First-principles data

crystal; system; theory; remark; electric quadrupole coupling constant C_Q of the O-17 nucleus [MHz]
low-density amorphous structure of InGaZnO4 at 4.75 grams per cubic centimetre; O atom (bonded to 1 In and 2 Ga at 1.85 to 2.13 Å), defect-free quenched configuration #3; HSE06 on r2SCAN geometries; "such values missed their lab check; a learned potential made the glass"; 5.35